Simulation summary

ordered ZrI1.5Br1.5 [P-62m] / r²SCAN+D4 / volume per atom 36.7 Å³ per atom
Co3CuBe2Si2 [P-4m2] / r²SCAN / calculated density 6.65 g/cm^3 / decomposition energy (negative if stable) 59 meV atom⁻¹ / E_coh per atom 4.72 eV/atom / DOS at the Fermi level 0.30 per eV per atom
elpasolite Cs2KGaF6 / HSE06 / theoretical minimum direct band gap 8.86 eV
Cs2TlGaF6 [Fm-3m] / PBE / total magnetic moment per atom 0.00 Bohr magnetons per atom
ThTiO4 [I41/a] / DD-RSH-CAM with spin-orbit coupling / theoretical bandgap difference (lowest direct − fundamental, DD-RSH-CAM) 0.12 eV
Na2GaH5 [I-42d] / r²SCAN / E_f -0.17 eV/atom
KCuF4 [P4/mbm] / r²SCAN / calculated density 3.60 g/cm^3 / decomposition energy (negative if stable) -8 meV atom⁻¹ / E_coh per atom 3.57 eV/atom
rubidium tribromide (RbBr3) [I4/mcm] / r²SCAN+rVV10 / E_f -1.02 eV/atom; vs measured: RbBr3 (Pnma): formation enthalpy = -100 kcal/mol, or -1.084 eV/atom (298 K)